amorphous InGaZnO4 quenched at 270 K/ps, H atom (of a hydroxyl; nearest O at 0.972 and 2.50 Å; its O has In at 2.15 Å (which has 5 O), In at 2.19 Å (6 O)) at interstitial H (charge +1; as a hydroxyl; nearest metals Zn at 2.6 Å, In at 2.6 Å, In at 2.7 Å, Ga at 3.4 Å and Ga at 3.4 Å) by DFT (r2SCAN) (remark: such values missed their lab check, which had only other elements; a learned potential made the glass) -> C_Q (e²qQ/h) of ²H 0.285 MHz, asymmetry parameter of the nuclear quadrupole interaction 0.02